[r²SCAN] tetragonal Ca₄GeTe₅ (space group I4, #79): hole mass (harmonic mean over directions) = 0.728 m_e
[r²SCAN] MgCdZnO3 (space group P2/m), neutral Mg-on-Zn antisite (site 1 of 2), 24-atom cell: mean outward shift of the defect site's first shell of neighbours = -0.016 Å, largest shift of a host atom = 0.025 Å
[GGA-PBEsol] rhombohedral Au₃Sn₃Bi (space group R3̄, #148): volume = 25.5 Å³/atom
[HSE] KZnP, (11-20) film, about 10 Å thick (on the ordered crystal's own axes), with Na for the outermost K: electron affinity = 2.29 eV
[rev-vdW-DF2] Sn8TeS7 (space group Cm): mean electron effective mass = 0.24 m_e
[r2SCAN0] rhombohedral GaAl₆P₇ (space group R3, #146), neutral vacancy on the Al sublattice (V_Al) (site 2 of 2), 28-site supercell: calculated gap between filled and empty levels = 1.818 eV, net spin moment of the cell = 3 μB, largest spin moment on one atom = 0.316 μB
[r2SCAN+rVV10] scheelite ScVO₄, vanadium-site Ni (Ni_V), substitution level 1/4 (remark: doubtful: this method may have relaxed the cell to another structure than the given one): largest spin moment on one atom = 1.337 μB
[HSE] cubic ZnTa₂N₄ (space group Fd3̄m, #227), neutral vacancy on the N sublattice (V_N), 28-site supercell: calculated widest gap near the Fermi level = 0.638 eV, calculated gap between filled and empty levels = 0.000 eV
[HSE] cubic SrYIr₄ (space group F4̄3m, #216), neutral Ir antisite on the Y site (Ir_Y), 24-atom cell, μ_i = μ_i(pure element) (remark: doubtful: it includes the strain energy of another functional's geometry): formation energy = 4.88 eV
[r²SCAN] CoPt3Ni3 (space group R3m), (11-20) surface, 5.3 Å film: net magnetic moment = 0.81 μB/atom
[r²SCAN] orthorhombic MoRuAl₄ (space group Cmmm, #65), (0 1 0) surface, 16.9 Å thick (remark: doubtful: it includes the strain energy of another functional's geometry): surface energy = 1.04 J/m2
[GGA-PBEsol] cubic NpO₂ (space group Fm3̄m, #225), (1 1 0) surface, 7.5 Å thick: mean distance to the nearest neighbour = 2.202 Å, distance between the film's outermost nuclei = 5.588 Å, shortest distance between two atoms = 2.177 Å
[HSE] NaAg2Cl3 (space group I4/mmm), (100) surface, 7.8 Å film: calculated smallest direct gap = 3.180 eV
[GGA-PBEsol] SiGe (space group Cm), (010) surface, 7.9 Å film, hydrogen-capped: electron affinity = 3.50 eV
[GGA-PBEsol] monoclinic Mo₂Ru₂CN (space group Pm, #6) (remark: doubtful: it relaxed to a cell whose proportions differ from the given one's by over 8%): density of states within about 0.4 eV of the Fermi level = 0.615 states/eV per atom
[HSE] orthorhombic Sr₄Zn₃Si (space group Pmm2, #25), Zn-site Al (Al_Zn) (site 1 of 3), substitution level 1/12: substitution energy = -0.01 eV